orthorhombic BaNH (barium imide) (Cmcm) | r2SCAN+rVV10 | volume per atom 17.8 Å³/atom
orthorhombic NbTeSe4 (Cmc21) | optB86b-vdW | volume per atom 26.1 Å³/atom
CuThNSe (P4/nmm) | hybrid DFT (HSE06) | theoretical electronic band gap 2.26 eV
hexagonal GdPt3 (P63/mmc) | DFT (r2SCAN) | crystallographic density Dx 17.52 g/cm³ | energy relative to the most stable decomposition products 21 meV atom⁻¹ | atomisation energy per atom 6.24 eV/atom | Fermi-level density of states 0.85 per eV per atom
La2PaPO4 (R-3m) | DFT (r2SCAN) | volume per atom 17.3 Å³/atom
trigonal EuAl2Ge2 (P-3m1) | r2SCAN+rVV10, with faces that a learned potential relaxed and DFT didn't | nanoparticle formation energy ΔEf at a size of 5 nm, using slab models relaxed only with a machine-learned interatomic potential -0.376 eV/atom
4H polytype of SiC containing 10^20.5 Al dopant atoms/cm³ after 2200 °C growth in a 10^−1 bar hydrogen ambient with anion share 1 followed by annealing at 1200 °C | HSE06 defect energies in mass action (remark: hydrogen from H2 or its compound with the anion, whichever gives it the lower chemical potential) | log₁₀ of the valence-band hole concentration in cm⁻³ 19.75 | thermodynamic supersaturation 0.206 eV
hexagonal EuNiP (P-6m2) | DFT (r2SCAN) | theoretical electronic band gap 0.00 eV
tetragonal TcCoAl4 (P4/mmm) | DFT (r2SCAN) | formation energy -0.43 eV/atom
orthorhombic Cs2NaCaF5 (Pmmm) | DFT (r2SCAN) | crystallographic density Dx 3.94 g/cm³ | atomisation energy per atom 4.31 eV/atom
tetragonal Th2Pd2In (P4/mbm), (201)-oriented surface | DFT (r2SCAN) | adsorption energy of the undissociated CH4 molecule with the r²SCAN meta-GGA -0.21 eV | r2SCAN final-state (FS) energy of CH4 split into neighbouring adsorbates -0.51 eV
cristobalite-type phosphorus oxynitride (I212121) | DFT (r2SCAN) | crystallographic density Dx 2.72 g/cm³ | energy relative to the most stable decomposition products -56 meV atom⁻¹ | atomisation energy per atom 4.96 eV/atom
rhombohedral NaLa2H2S2 (R-3m), (0001)-oriented surface, alternate slab termination | DFT (r2SCAN) | specific surface energy 0.73 J/m2
hexagonal BaAgP (P63/mmc) | DFT (PBE) | formation energy -0.77 eV/atom
AcRu4B4 (P42/n) | DFT (r2SCAN) | crystallographic density Dx 9.58 g/cm³ | energy relative to the most stable decomposition products 24 meV atom⁻¹ | atomisation energy per atom 6.41 eV/atom | Fermi-level density of states 0.65 per eV per atom
α-lead dioxide (Pbcn) | r2SCAN+rVV10 | theoretical electronic band gap 0.00 eV [experiment: PbO2 (β, P42/mnm): optical gap 1.7 eV]